Crystal  Space group  System  Method  Remark  Result
magnesia  -  Na atom occupying a Mg lattice site adjacent to a Ti atom occupying a Mg lattice site, charge 0, spin 1/2, about Cs symmetry, nucleus: O with 5 Mg at 2.11 to 2.13 Å and 1 Ti at 2.12 Å, 2.12 Å from the atom with the most spin  r²SCAN on HSE06 geometries  in a test radical the isotropic part was over 25% off the all-electron value  isotropic ¹⁷O hyperfine coupling a -2.12 MHz; axial ¹⁷O hyperfine coupling b (A∥ = a + 2b) -3.30 MHz
aluminium nitride  -  Ca atom occupying an Al lattice site adjacent to a Ca atom occupying an Al lattice site, charge +1, spin 3/2, about C1 symmetry, nucleus: N with 3 Al at 1.90 to 1.94 Å and 1 Ca at 2.22 Å, 3.82 Å from the atom with the most spin  PBEsol on HSE06 geometries  the ground state is unsure  isotropic ¹⁴N hyperfine coupling a 4.84 MHz; axial ¹⁴N hyperfine coupling b (A∥ = a + 2b) 8.37 MHz; quadrupole coupling eQVzz/h of ¹⁴N 3.25 MHz; net spin on the atom (in its Voronoi cell) 0.535 electrons
Co(0001) (clean surface)  -  F atom (in F4W; bonded to W; one of 2 alike) of the adsorbed product of the step WF5* → WF4* + F* (earlier: WF6 dissociates at its bond to F), coverage 1.19 × 10¹⁴ cm⁻²  PBEsol ΔSCF on r²SCAN+rVV10 geometries  not checked against measurements; the product may have lower forms  core-level F 1s binding-energy shift (relative to F bonded to W in gaseous WF6, after adding the adsorbate-free surface's work function) -3.56 eV
scandium at the coincidence-lattice interface between the (111) face of Cu and the (0001) face of Ru  -  areal solute density 1/0.72 nm⁻², commensurate 13:12 surface cells, θ = 16.1°, ε(Ru) = -2.7%, -2.7%  r2SCAN meta-GGA  not checked against measurements; an idealized interface, with no sites tried inside the Ru  segregation energy from a substitutional site in bulk Cu (negative if bound) (most stable site) -0.70 eV
hydroxylated monoclinic HfO2(001) surface (7.6 bridging OH/nm²)  -  F atom (bonded to Hf of the surface; F-surface Hf 1.97 Å) of reacted NF3 (split into NO (with O from the slab, on O) and 3 × F (on Hf)), coverage 0.95 × 10¹⁴ cm⁻²  HSE06 ΔSCF on r²SCAN+rVV10 geometries  not checked against measurements; other products may be lower  core-level F 1s binding-energy shift (relative to F bonded to N in gaseous NF3) -6.31 eV
GaAs  F-43m  O on As's site at the Ga core of the Lomer edge dislocation, Burgers vector 1/2⟨110⟩, line along ⟨110⟩, glide plane (001), core structure: 5/7 ring, one defect per 16.0 Å of line  r2SCAN meta-GGA  this method missed its lab check in Si; the clean dislocation would itself be charged; includes the potential of a charged line, which depends on the cell; the crystal between the cell's cores is strongly sheared  binding energy to the dislocation (positive if they attract, charge +1) 1.84 eV
cubic yttrium(III) oxide  Ia-3  Zr atom occupying an Y lattice site adjacent to H at an interstitial site, charge -1, C1 symmetry, local vibrational mode: the highest of 3  HSE06 at r²SCAN's lattice  -  harmonic wavenumber 1180 cm-1
amorphous In-Zn oxide (In:Zn = 1:3)  -  In atom (bonded to 5 O at 2.10 to 2.24 Å), defect-free, quenched sample 6  LAK on r²SCAN geometries  such values missed their lab check, which had only other elements; a learned potential made the glass  quadrupole coupling C_Q of ¹¹⁵In 91 MHz
amorphous indium gallium zinc oxide with an atomic ratio of In:Ga:Zn = 1:3:6  -  O atom (bonded to 2 Ga and 2 Zn; 2.86 Å from the defect) at interstitial H (charge -1; as a hydroxyl; nearest metals Zn at 2.3 Å, Zn at 2.5 Å, Ga at 2.6 Å, Ga at 2.6 Å and Zn at 2.7 Å)  HSE06 on r²SCAN geometries  such values missed their lab check; a learned potential made the glass; it may ionize in a larger cell; metals trap two of the electrons, and in HSE06 such forms are almost never as stable as charge +1  quadrupole coupling C_Q of ¹⁷O -3.37 MHz
gas-phase reaction Hf(OMe)3(SH) → Hf(OMe)3 + SH  -  -  a collision-limit estimate on ωB97M(2)//PBE0-D3(BJ)  not checked against measurements  log10 of an upper bound on the high-pressure rate constant in s⁻¹ (200 °C) -25.9; log10 of an upper bound on the high-pressure rate constant in s⁻¹ (300 °C) -18.2; log10 of an upper bound on the high-pressure rate constant in s⁻¹ (400 °C) -12.8
3C-carborundum  -  W atom occupying a Si lattice site, neutral charge state, spin moment 2 μ_B, defect density 1×10²⁰ cm⁻³  PBEsol (partly with r²SCAN force constants) + T-matrix and Boltzmann transport  the same calculation in r2SCAN missed its lab check; leaves out scattering by the defect's spin or reorientation; from a small supercell, whose images affect the defect strongly; the force constants are rough; sensitive to a small gap between the defect's levels  lattice thermal conductivity at 300 K (free paths limited by boundaries to 20 nm) 29.6 W/(m K); lattice thermal conductivity at 300 K (free paths limited by boundaries to 100 nm) 65.0 W/(m K); lattice thermal conductivity at 300 K (free paths limited by boundaries to 1000 nm) 102 W/(m K)
amorphous TiSi2O6 network  -  reaction Si-O + H2O → Si-OH + H-O of one molecule with one Si-O bond, one site chosen for a low-lying TS, bond length 1.66 Å, attacked Si neighbors: 4 O, leaving O neighbors: 1 Si + 1 Ti, Si–O–Ti angle: 142°  transition-state theory on r²SCAN+rVV10  not checked against measurements; a learned potential made the glass; other bonds change too; the search is unsure in glasses with a metal; rough, as the saddle's unstable mode wasn't resolved; no tunnelling or back reaction  log10 of the rate constant in s⁻¹ (once the molecule is beside the bond, 400 °C) 10.2; log10 of the rate constant in s⁻¹ (once the molecule is beside the bond, 900 °C) 11.4